Simulation summary

* amorphous ternary oxide containing indium and zinc in a mole ratio of 1 to 1, O atom (bonded to 2 In and 2 Zn; 3.17 Å from the defect) at interstitial H (charge +1; as a hydroxyl; nearest metals In at 2.6 Å, In at 2.6 Å, In at 2.8 Å, Zn at 2.9 Å and Zn at 3.1 Å): r2SCAN (remark: not checked against measurements; a learned potential made the glass; without the cell's charged background, about 0.2 eV higher per unit of positive charge; with the core hole its sign may differ) initial-state chemical shift of the O 1s binding energy from its mean in the defect-free film 0.51 eV, O 1s binding energy shift without final-state effects, relative to the same atom in the absence of the defect 0.23 eV
* amorphous ternary oxide containing indium and gallium in a mole ratio of 1 to 2, O atom (bonded to 1 In and 2 Ga; 3.14 Å from the defect) at an O vacancy holding one H (charge -1; as H on metal; the missing O was bonded to 1 In and 2 Ga; nearest metals Ga at 1.5 Å, In at 1.6 Å, Ga at 2.3 Å, Ga at 3.3 Å and In at 3.4 Å): r2SCAN (remark: not checked against measurements; a learned potential made the glass; metals trap two of the electrons, and in HSE06 such forms are almost never as stable as charge +1; without the cell's charged background, about 0.2 eV higher per unit of positive charge; with the core hole its sign may differ) initial-state chemical shift of the O 1s binding energy from its mean in the defect-free film 0.27 eV, O 1s binding energy shift without final-state effects, relative to the same atom in the absence of the defect -0.26 eV